CH3CH2O adsorbed on Ir(111) precovered with 1.9 (Cp) per nm² (1.61 nm² cell) was studied in rev-vdW-DF2 (remark: the layer has a lower arrangement that the search missed), where its shortest O–Ir bond length between adsorbate and surface equals 2.02 Å, its maximum C-H bond length within the adsorbate equals 1.12 Å, its C-C bond length of the adsorbed species equals 1.52 Å and its carbon–oxygen bond length in the adsorbate equals 1.40 Å.
Fe at the La position in A-type lanthanum oxide (charge 0, spin 5/2, about C3v symmetry, nucleus: O with 5 La at 2.41 to 2.82 Å, 3.53 Å from the atom with the most spin, mean of 3 alike) was studied in hybrid DFT (HSE06), where its ¹⁷O isotropic hyperfine coupling constant equals -0.06 MHz, its A_dip(¹⁷O) (A∥ = A_iso + 2A_dip) equals -0.28 MHz, its ¹⁷O quadrupolar coupling constant C_Q equals 1.41 MHz, its asymmetry parameter of the electric-field-gradient (EFG) tensor equals 0.08, its local spin population from Voronoi analysis equals 0.002 electrons and its site-projected net spin of p character (PAW sphere) equals 0.002 electrons.
Oxygen occupying the carbon site at a triple Shockley fault with (5,3) stacking on the (0001) plane of silicon carbide in P63mc, #186 (4H polytype, Zhdanov notation read towards the Si face, charge state 0) was studied in PBEsol on rescaled r²SCAN geometries (VASP) (remark: not checked against measurements; a lower structure may be missing), where its segregation energy at the site closest to the fault plane (relative to the bulk cubic site, negative if bound) equals -0.382 eV and its segregation energy E_seg from the bulk cubic (k) site to the most favourable site near the fault (negative for binding) equals -0.644 eV.
Within DD-PBE0 on HSE06 geometries, Al at the Ga position paired with Fe at the Ga position in beta-gallium oxide (charge 0, spin 5/2, on the Ga site with 6 O at a mean 2.00 Å and the Ga site with 6 O at a mean 2.00 Å, about C1 symmetry, nucleus: O with 3 Ga at 1.86 to 2.08 Å and 1 Fe at 2.05 Å, 2.05 Å from the atom with the most spin) is found to have a ¹⁷O isotropic hyperfine coupling constant of -9.98 MHz, an A_dip(¹⁷O) (A∥ = A_iso + 2A_dip) of -2.88 MHz, a ¹⁷O quadrupolar coupling constant C_Q of -2.69 MHz and a local spin population from Voronoi analysis of 0.086 electrons.
An O atom (bonded to 3 In and 1 Zn; 3.30 Å from the defect) at interstitial H (charge -1; as a hydroxyl; nearest metals In at 2.7 Å, In at 2.7 Å, In at 2.7 Å, In at 2.8 Å and Ga at 3.1 Å) in In-Ga-Zn oxide (amorphous, 3:1:1 metal atomic ratio) was studied in HSE06 on r²SCAN geometries (remark: such values missed their lab check; a learned potential made the glass; metals trap two of the electrons, and in HSE06 such forms are almost never as stable as charge +1; includes a lasting rearrangement of the glass), where its nuclear quadrupole coupling constant C_Q of ¹⁷O equals -1.63 MHz.
Within r²SCAN+rVV10//rev-vdW-DF2, the formation of SiH3* and iPr-amd* from SiH3N(C(CH3)(NCH(CH3)2))(CH(CH3)2)* on the CoSi2(110) surface terminated by Co and Si atoms (iPr-amd: N,N'-diisopropylacetamidinate) (remark: the same calculation in rev-vdW-DF2 missed its lab check; the path may rise further; it probably has a faster way to split; only an estimate, as no saddle converged) is found to have an E_TS − E(gas-phase reactant) of -0.98 eV.
interstitial C in a stack of amorphous Al2O3 between Ru(0001) electrodes (1.1 Å from the electrode's outer plane at interface 1, 10.5×10¹³ per cm²) was studied in hybrid DFT (HSE06) (remark: one site in one model; its own relaxation would lower it; run without spin; not checked against measurements), where its formation energy at the electrode's Fermi level (against graphite) equals 0.25 eV.
Interstitial F in V in Im-3m (most stable site, F next to 6 V) was studied in DFT (r2SCAN) (remark: run without spin, though r2SCAN would give the crystal moments), where its net Bader charge of fluorine equals -0.87 e and its F Bader volume equals 7.8 Å^3.
Within DD-RSH-CAM, Pd on Sb's site in BiSbTe3 in P2/m (an ordered alloy) (remark: a further charge may be stable; this method missed its lab check) is found to have an upper limit of the stable charge-state range of 0.00 e.
C at the O position in α-alumina (1×10^20 uncharged defects per cm³, each with 2 unpaired electrons) was studied in HSE06 (partly with r²SCAN force constants) + T-matrix and Boltzmann transport (remark: the same calculation in r2SCAN missed its lab check; leaves out scattering by the defect's spin or reorientation), where its average phonon-defect scattering rate at 2 THz due to force-constant changes only equals 0.12 ns⁻¹, its average phonon-defect scattering rate at 3 THz due to force-constant changes only equals 0.69 ns⁻¹, its average phonon-defect scattering rate at 4 THz due to force-constant changes only equals 2.4 ns⁻¹, its average phonon-defect scattering rate at 6 THz due to force-constant changes only equals 25 ns⁻¹, its average phonon-defect scattering rate at 8 THz due to force-constant changes only equals 57 ns⁻¹ and its average phonon-defect scattering rate at 12 THz due to force-constant changes only equals 81 ns⁻¹.
SiH2Cl2 + H2 → SiH3Cl + HCl (gas-phase protonolysis) was studied in transition-state theory with Eckart tunneling on CCSD(T)//ωB97X-D3(BJ) (remark: the same calculation in ωB97M-V missed its lab check on rates), where its log₁₀[k_∞(100 °C)/(cm³ molec⁻¹ s⁻¹)] equals -43.7, its log₁₀[k_∞(200 °C)/(cm³ molec⁻¹ s⁻¹)] equals -36.9, its log₁₀[k_∞(300 °C)/(cm³ molec⁻¹ s⁻¹)] equals -32.5 and its log₁₀[k_∞(400 °C)/(cm³ molec⁻¹ s⁻¹)] equals -29.4.
InAlP2 (P-4m2) with Be on 3.12% of the Al sites (3.4×10²⁰ cm⁻³) (ordered alloy, periodic array of neutral dopants, at the undoped r2SCAN lattice, no spin-orbit coupling) was studied in DFT (r2SCAN) (remark: not checked against measurements), where its hole–dopant coupling strength (RMS matrix element × cell volume, Δk = 0.48 Å⁻¹, 0.17 eV from the VBM) equals 99 eV Å³.
the prereaction complex for the ligand exchange MoI4(g) + BCl3(g) → MoClI3(g) + BCl2I(g) (triplet multiplicity) was studied in ωB97M-V//ωB97X-D3(BJ) (remark: not checked against measurements), where its relative enthalpy ΔH at 298 K (isolated reactants taken as zero) equals -12.3 kJ mol⁻¹.
Within PBEsol + harmonic transition-state theory on rescaled r²SCAN geometries and vibrations, interstitial N diffusion in tungsten carbide in P-6m2, #187 (resting configuration: N substituting for C, displaced C atom pushed off its site, minimum-diffusivity direction, near-isotropic) (remark: not checked against measurements; a lower path may have been missed; most of the impurity would be trapped at vacancies, so a measured diffusivity would be lower) is found to have a log₁₀[D(100 °C)/(m² s⁻¹)] of -37.6, a log₁₀[D(400 °C)/(m² s⁻¹)] of -23.4, a log₁₀[D(800 °C)/(m² s⁻¹)] of -16.7, an effective activation energy of diffusivity, −k_B d(ln D)/d(1/T), at 400 °C of 2.37 eV and a log₁₀ of the diffusivity prefactor in m²/s at 400 °C of -5.6.
Within LC-ωPBE-D3(BJ)/SMD//B3LYP-D4, the aqueous oxidation of the Si-Ge bond of SiH2(GeH3)-GeH3 (a cluster model of SiGe) by H2O2 (1 further explicit water, etchant at 1 mol/L, one-step oxidation) (remark: this method missed its lab check) is found to have a reactant-complex free energy at 25 °C, referenced to the free reactants of 28.7 kJ mol⁻¹, a relative free energy of the TS (Si-Ge and O-O cleavage with Si-O and Ge-O formation, separated reactants = 0, 25 °C) of 149.7 kJ mol⁻¹ and a Gibbs energy ΔG of the post-reactive complex relative to the reactants at infinite separation (25 °C) of -391.7 kJ mol⁻¹.
Interstitial H (charge +1; 0.7 Å into the amorphous HfO2 from the interface; nearest its centre are H at 0.0 Å, O at 1.0 Å and O at 2.3 Å) in a stack of all-amorphous HfO2-on-In3GaZn2O8 stack was studied in PBEsol on HSE06 geometries (remark: atoms' shifts narrowly missed their lab check; one small model of the interface), where its Hf 4f ΔBE due to the defect (initial state, single atom, r = 3.3 Å from the defect centre) equals 0.11 eV.
Interstitial Pt in InAl7N8 in Cm (an ordered alloy) was studied in hybrid DFT (HSE06) (remark: a lower state may be missing; this method missed its lab check on levels), where its zero-phonon transition energy for electron capture by the q = +1 defect equals 3.21 eV, its d_FC (electron capture, initial charge state +1) equals 1.07 eV, its ⟨ħω⟩ (e⁻ capture, initial q = +1) equals 59 meV, its classical ΔE_b for nonradiative electron capture at charge +1 equals 1.08 eV, its E_em (radiative e⁻ capture, initial charge +1) equals 2.14 eV and its emission bandwidth at room temperature for electron capture by a center of charge +1 equals 0.65 eV.
Within DFT (r2SCAN), wurtzite ZnO with Cd on 8.33% of the cation sites ((0001) film at +1% biaxial strain, one quasi-random Zn44Cd4O48 cell, uniform polarization reversal through the layered hexagonal structure) (remark: not checked against measurements) is found to have a polarization switching barrier of 194.1 meV per formula unit, an energy of the polarization-reversed state with respect to the starting state, for a fixed dopant arrangement of 0.0 meV per formula unit and a ferroelectric polarization P_s along c, half of the total reversal 2P_s of 78.4 μC/cm².
MoCp2Cl2 adsorbed on Mo(110) precovered with 9.1 CO per nm² (supercell area of 1.75 nm²) was studied in optB88-vdW//rev-vdW-DF2 (remark: the same calculation in rev-vdW-DF2 missed its lab check on clean surfaces; an adsorbed state may be short-lived; it may split as it lands; it binds differently on the clean surface), where its change in adsorbate binding energy from the clean surface (positive = weakened, negative = strengthened) equals 0.85 eV.
An interstitial Ta atom in cristobalite-like germanium diselenide in I-42d, #122 was studied in r²SCAN+rVV10 (remark: the spin is unsure; a lower state may be missing), where its on-site magnetic moment of Ta in the +2 charge state, integrated over the PAW sphere equals 0.59 μB, its on-site magnetic moment of Ta in the 0 charge state, integrated over the PAW sphere equals 0.55 μB and its on-site magnetic moment of Ta in the -2 charge state, integrated over the PAW sphere equals 0.53 μB.
Within r²SCAN ΔSCF on r²SCAN+rVV10 geometries, a C atom (in C2H6O2Si; bonded to 3 H and O; one of 2 alike) of the adsorbed product of the step O-Si(nPr)(OMe)2* + H → O-Si(OMe)2* + C3H8 (earlier: Si(nPr)(OMe)3 binds at O-H and loses OMe as MeOH) on α-cristobalite SiO2(101) with 4.9 single silanols per nm² (coverage 0.61 per nm²) (remark: not checked against measurements; the product may have lower forms) is found to have a core-level C 1s binding-energy shift (relative to C bonded to 3 H and O in gaseous Si(nPr)(OMe)3, a mean over 3 such atoms) of 0.24 eV, an initial-state part of the C 1s shift (relative to C bonded to 3 H and O in gaseous Si(nPr)(OMe)3, a mean over 3 such atoms) of 0.88 eV and a final-state (screening) part of the C 1s shift (relative to C bonded to 3 H and O in gaseous Si(nPr)(OMe)3, a mean over 3 such atoms) of -0.64 eV.
Nb segregated at the Σ3 (111)[1-10] symmetric tilt grain boundary in fcc Cu (solute coverage of one atom per 0.66 nm²) was studied in DFT-PBEsol (remark: the same calculation in r2SCAN missed its lab check), where its segregation energy at the most stable site, relative to a substitutional site in bulk Cu (negative = favorable segregation) equals -0.01 eV.
A Zn atom (bonded to 3 O at 1.92 to 1.93 Å) in amorphous gallium-zinc oxide (1:5 Ga:Zn) (melt-quench model no. 5, without defects) was studied in DFT (r2SCAN) (remark: such values missed their lab check; a learned potential made the glass), where its zinc-67 quadrupolar coupling C_Q equals 45.7 MHz and its EFG tensor asymmetry equals 0.19.
Within hybrid DFT (HSE06), Y at the Ca position paired with a Ca vacancy in α-calcium fluoride (charge-state-specific ground-state geometry) (remark: the supercell may bias an open shell's anisotropy; not checked against measurements) is found to have a (dE_f/dε_∥)_min over orientations, (001) biaxial strain, tension positive, q = 0 of -98 meV/%, a max. slope of formation energy vs. (001) biaxial tensile strain across orientational variants of the defect, charge 0 of -22 meV/%, a minimum ∂E_form/∂ε over orientations, uniaxial tension along [110] with lateral relaxation, charge state 0 of -26 meV/% and a rate of change of the formation energy with uniaxial-stress tensile strain along [110], q = 0, highest value over orientations of -3 meV/%.
An N atom (in a molecule with no bond to the surface; bonded to 2 C and W; one of 2 alike) of intact adsorbed W(NtBu)2(NMe2)2 on β-Si3N4(0001) with 6.0 NH2 and 6.0 NH per nm² (coverage 0.67 per nm²) was studied in r²SCAN on r²SCAN+rVV10 geometries, where its atoms-in-molecules (AIM) charge on N in the ground state equals -1.26 e, its Q_Bader of N (final state, incl. core-hole charge) equals -1.19 e, its gain in QTAIM electron population of the adsorbate due to the core hole (exaggerates the charge transfer) equals 0.05 and its max–min spread in initial-state N 1s chemical shifts among like atoms equals 0.08 eV.
The reaction O-H* + Sn(OMe)4 → O-Sn(OMe)3* + MeOH (first ligand exchange) on a-InGaZnO4 slab with a surface OH concentration of 6.9 per nm² (cell area 1.16 nm²) was studied in transition-state theory on r²SCAN+rVV10 (remark: this method missed its lab check on barriers; one patch of a glass that a learned potential made; the products lie above the transition state), where its log_10 k(100 °C) for barrier crossing by the adsorbed reactant (k in s⁻¹) equals 5.8, its log_10 k(200 °C) for barrier crossing by the adsorbed reactant (k in s⁻¹) equals 6.9, its log_10 k(300 °C) for barrier crossing by the adsorbed reactant (k in s⁻¹) equals 7.7 and its log_10 k(400 °C) for barrier crossing by the adsorbed reactant (k in s⁻¹) equals 8.1.
Within PBEsol at r²SCAN's lattice, a vacancy of O next to interstitial H in wurtzite BeO in P63mc (charge -3, C1 symmetry, local vibrational mode: the highest of 3, mainly a stretch of Be-H) (remark: rough, as the stretch pulls hard on its neighbours) is found to have an ω_harm (104-site cell, 1 k-point) of 2003 cm-1.
A surface Pt atom (bonded to 9 Pt, and to O of the adsorbate; level with the adsorbate-free surface's top heavy atom) beside intact adsorbed EtOH on clean Pt(111) surface (surface concentration Γ = 0.94 nm⁻²) was studied in PBEsol ΔSCF on r²SCAN+rVV10 geometries, where its Pt 4f7/2 core-level binding energy relative to E_F (calibrated against one experimental peak) equals 70.94 eV and its Pt 4f7/2 core-level shift with respect to the substrate line equals -0.13 eV.
Within ωB97M-V/SMD//B3LYP-D4, the aqueous cleavage of the Sc-N bond of ScF2(H2O)-NHSc(OH)2(H2O) (a cluster model of ScN) by H2O2 (keeping its O-O bond) (3 additional explicit waters, etchant concentration 1 mol/L, via initial coordination of the entering group to the metal) (remark: this method missed its lab check; the metal has fewer neighbors than in many solids, so may react far more easily than its film; the metal may hold too few waters; ωB97M-V's barriers on metals are below measured ones; forms with a further bridge, which can be much lower, were left out) is found to have a ΔG‡ component at 25 °C from the electronic energy in vacuum of 57.6 kJ mol⁻¹, a solvation contribution to the Gibbs free energy of activation (implicit solvent, 25 °C) of 0.8 kJ mol⁻¹, a zero-point component ΔE_ZPE of the Gibbs activation energy at 25 °C of -10.3 kJ mol⁻¹, a thermal enthalpy term ΔH‡_therm of the Gibbs energy of activation at 25 °C of -2.4 kJ mol⁻¹ and a contribution of the entropy of activation to ΔG‡ at 25 °C (−TΔS‡) of 3.7 kJ mol⁻¹.
Within LAK on r²SCAN geometries, an O atom (bonded to 4 Zn; 3.31 Å from the defect) at interstitial H (charge -1; as a hydroxyl; nearest metals Zn at 2.4 Å, Zn at 2.6 Å, Zn at 2.6 Å, Zn at 2.6 Å and Zn at 2.7 Å) in amorphous Ga-Zn oxide (Ga:Zn = 1:2) (remark: such values missed their lab check; a learned potential made the glass; metals trap two of the electrons, and in HSE06 such forms are almost never as stable as charge +1; includes a lasting rearrangement of the glass) is found to have a nuclear quadrupole coupling constant C_Q of ¹⁷O of 1.42 MHz.
Within rev-vdW-DF2, the reaction CHC* → C2* + H* on Ru/Si-terminated CsCl-type RuSi(110) precovered with 14.4 Si per nm² (0.97 nm² cell) (remark: this method missed its lab check on clean surfaces' barriers; the barrier may be too high, as the path starts above the reactants' lowest state; the surface itself rearranges) is found to have a change in transition-state energy from the clean surface, with both energies relative to the gas of 0.28 eV.
TaF* → Ta* + F* on Al-terminated Al3Ta(110) with 9.3 C/nm² precoverage (supercell area of 1.4 nm²) was studied in rev-vdW-DF2 (remark: the layer has a lower arrangement that the search missed; the barrier may be too high, as the path starts above the reactants' lowest state; the saddle has no imaginary mode on a rigid slab; the surface itself rearranges; counts from the reactant's rearranged layer; the top may be too high, as its layer is in a higher form than the reactant's; the search may have missed a lower arrangement of the layer; may include a further rebuilding of the surface; the barrier may be too low, as DFT didn't follow the whole path), where its d_TS(Ta-F), breaking bond equals 3.64 Å and its ZPE(TS) − ZPE(reactant state) equals -0.01 eV.